## a-As2Se3, reaction As-Se + H2O → As-OH + H-Se of one molecule with one As-Se bond, before the molecule arrives, at one 2.52 Å bond selected for its low-energy transition state, attacked As coordinated to 3 Se, leaving Se to 2 As at 87° to that bond
r2SCAN+rVV10 results
remark: a learned potential made the glass
Bader charge of the attacked As: 0.54 e
Bader charge of the leaving Se: -0.42 e